The band of the bend of OH bonded to two Hf (mixed with the antisymmetric Mo-O stretch of O bonded to Hf and Mo; the 3rd highest in wavenumber of 4 such; one mode per cell) at the reacting site before the step O-H* + O-MoO2Cl* → (O)2MoO2* + HCl (earlier: MoO2Cl2 binds at O-H and loses Cl as HCl) on hydroxylated (-111) face of monoclinic-phase HfO2 with singly coordinated OH at 2.3 nm⁻² and bridging OH at 2.3 nm⁻² (slab model with a cell area of 1.3 nm²) was studied in rev-vdW-DF2 (remark: such values missed their lab check in r2SCAN+rVV10; other bonds also changed, which the equation doesn't show), where its harm. freq. equals 856 cm^-1.
Within r2SCAN+rVV10, the band of the rock of CH3 bonded to C (mixed with the rock of CH2 bonded to C and N; the higher in wavenumber of 2 such; one mode per cell) at the reacting site before the step O-H* + O-SiH2(NEt2)* → (O)2SiH2* + HNEt2 (earlier: SiH2(NEt2)2 binds at O-H and loses NEt2 as HNEt2) on a-InGaZnO4 terminated by OH at an areal density of 6.9 nm⁻² (slab model with a cell area of 1.2 nm²) (remark: such values missed their lab check in r2SCAN+rVV10; one small patch, and a learned potential made the glass) is found to have a harm. freq. of 1131 cm^-1.
Si on Ga's site in CuAu-I ordered InGaAs2 (P-4m2) (In and Ga in alternate (001) planes (the real alloy is mostly random), charge +1, D2d symmetry, local vibrational mode: the highest of 2, 2-fold degenerate) was studied in HSE06 at r2SCAN's lattice, where its harmonic wavenumber for a supercell of 64 lattice sites with single-k-point sampling equals 367 cm^-1.
A gain peak (mostly the antisymmetric C-H stretch of CH3 bonded to C) in the infrared difference spectrum (after less before, reacting groups only, field normal to the surface, 20 cm-1 line width) of the step N-H* + Si(nPr)(OMe)3 → N-Si(nPr)(OMe)2* + MeOH on β-Si3N4(0001) with 6.0 NH2 and 6.0 NH per nm² (1.5 nm² cell) was studied in r2SCAN+rVV10 (remark: such values missed their lab check in r2SCAN+rVV10; the product may have lower forms), where its harm. freq. equals 3077 cm^-1.